DFT results

Task: estimate the HSE06+D3(BJ) result for In substituting for Si in SiS2 (P21/c) (1 in 12).
Answer: theoretical largest eigenvalue gap in the neighborhood of the Fermi level 3.557 eV, theoretical energy gap between occupied and unoccupied states 0.175 eV, net spin magnetic moment per cell 1 μ_B and maximum spin magnetic moment on a single atom 0.314 μ_B

Q: What does DFT-HSE06 give for intermetallic VCr(111) (Fd-3m) (10.0 Å slab) (remark: doubtful: it includes the strain energy of another functional's geometry)?
A: The surface formation energy is 3.45 J m-2.

Task: estimate the DFT-PBEsol result for intermetallic NiCu5Al6 (Cmmm).
Answer: lowest zone-center optical phonon frequency (negative if imaginary) -38.37 1/cm

Q: What does DFT-HSE06 give for magnesium cadmium selenide (MgCd3Se4) (P-43m)?
A: The formation enthalpy is -0.92 eV atom⁻¹.

Task: estimate the DFT-HSE06 result for intermetallic Sc3ZnAl2(110) (P4/mmm) (7.0 Å slab) (remark: doubtful).
Answer: DOS within ~0.2 eV of EF 0.540 states/eV per atom

Task: estimate the mBEEF result for AgAl (I4mm).
Answer: DOS within ~0.4 eV of EF 0.347 states/eV per atom

Q: What does DFT-HSE06 give for intermetallic CoCu2Al4(010) (Cm) (5.5 Å slab) (remark: doubtful)?
A: The vacuum work function is 4.11 eV.

Task: estimate the PET-OMat-S (machine-learned potential) result for Te substituting for Cl (site 1 of 3) in CsAlCl4 (Pnma) (1 in 32).
Answer: energy of substitution 3.37 eV

Task: estimate the vdW-DF3-opt1 result for a 2D form of Sb6S3Se2Te4 (Cm) (number of layers: 2) (remark: doubtful).
Answer: ionization potential (IP) 5.07 eV

Q: What does DFT-HSE06 give for alumina(001) (C2/c) (11.6 Å slab)?
A: The ionization potential (IP) is 7.36 eV.

Task: estimate the DFT-r2SCAN result for intermetallic FeAu4Zn3 (P4/mmm).
Answer: theoretical energy band gap 0.00 eV

Q: What does MACE-MPA-0 (machine-learned potential) give for a neutral N vacancy (next to 3 Al and 3 Y) in YSc3Al2N6 (P-3m1) (48-atom cell, from the pure elements)?
A: The defect formation enthalpy ΔHf is 2.82 eV.

Q: What does DFT-HSE06 give for intermetallic LuPdAl (P-62m) (remark: doubtful: it includes the strain energy of another functional's geometry)?
A: The formation enthalpy is -0.99 eV atom⁻¹.

Task: estimate the DFT-r2SCAN result for Pb substituting for Mo in TiWMo2Co12 (P-6m2) (1 in 6).
Answer: lattice constant a 5.065 Å, c 8.141 Å, average distance from the dopant site to its 12 nearest neighbors 2.610 Å and relative variation of the volume per atom 1.303 %

Task: estimate the DFT-r2SCAN result for arsenopyrite-type iridium pernitride(001) (6.9 Å slab).
Answer: theoretical energy band gap 0.00 eV

Task: estimate the DFT-r2SCAN result for intermetallic Au2Cu(001) (I4/mmm) (11.4 Å slab).
Answer: mean NN distance 2.675 Å, film thickness measured between the outermost atomic centers 9.327 Å and minimum interatomic distance 2.664 Å

Q: What does LAK give for La2Pt8NiPd (P-6m2) (remark: doubtful: it includes the strain energy of another functional's geometry)?
A: The formation energy referenced to the P6/mmm phases of LaPt4Ni and LaPt4Pd is 20.28 meV/atom.

Task: estimate the r²SCAN+rVV10 result for an In_Sn center (6-fold site) in tritin octafluoride (P21/c) (site fraction 1/12).
Answer: theoretical largest eigenvalue gap in the neighborhood of the Fermi level 3.646 eV and theoretical energy gap between occupied and unoccupied states 0.000 eV

Task: estimate the HSEsol result for cesium uranate(100) (I4/mmm) (8.7 Å slab) (remark: doubtful: it includes the strain energy of another functional's geometry).
Answer: surface formation energy 0.50 J m-2

Q: What does r²SCAN+SOC give for intermetallic SrCu (Pnma)?
A: The DOS within ~0.4 eV of EF is 0.540 states/eV per atom.

Task: estimate the DFT-r2SCAN result for a neutral Sr vacancy in SrMg6Sn2 (P4/mmm) (36-atom cell).
Answer: average displacement of first-nearest-neighbor atoms away from the defect site -0.032 Å and maximum host-atom displacement Δr_max 0.055 Å

Q: What does MS-PBEl give for Hf15TiZn4Ge4C8 (P3m1)?
A: The DOS within ~0.4 eV of EF is 0.424 states/eV per atom.

Task: estimate the DFT-r2SCAN result for a (110) film of MgHfZrAg (about 9 Å thick).
Answer: vacuum work function 3.81 eV

Task: estimate the DFT-r2SCAN result for Ba7Bi3O2 (I4/mmm).
Answer: DOS within ~0.4 eV of EF 0.464 states/eV per atom

Q: What does DFT-r2SCAN give for a (100) film of Rb3NiO2 (about 9 Å thick)?
A: The magnetization M is 0.17 μB per atom.

Q: What does DFT-HSE06 give for a (001)-oriented film of scandium selenide (ScSe2) (thickness ≈ 10 Å, S substituted for the outermost Se)?
A: The theoretical min. direct gap is 2.207 eV.

Q: What does DFT-HSE06 give for a (11-20)-oriented film of Sr2AsI (~9 Å thick, indexed on the ordered crystal's axes, outermost As replaced by N)?
A: The ionization potential (IP) is 3.00 eV.

Task: estimate the r²SCAN+rVV10 result for Li substituting for Ni in Ru2PtNiAl4 (P4/mmm) (1 in 4).
Answer: DOS within ~0.4 eV of EF 0.269 states/eV per atom

Task: estimate the HLE16 result for a v_Rb⁰ center (4-fold site) in Rb4SeTe (R-3m) (24-atom supercell).
Answer: net spin magnetic moment per cell 1.001 μ_B and maximum spin magnetic moment on a single atom 0.144 μ_B

Task: estimate the optB88-vdW result for tungsten vanadium sulfide (WVS4) (Pmma) (remark: doubtful: it includes the strain energy of another functional's geometry).
Answer: formation enthalpy -1.05 eV atom⁻¹

Q: What does DFT-PBEsol give for zirconium iridium phosphide (Zr2IrP) (P21/m)?
A: The theoretical energy band gap is 0.00 eV.

Q: What does DFT-PBEsol give for strontium gold nitride (Sr4Au2N) (I4/mmm)?
A: The bulk modulus K is 40 GPa.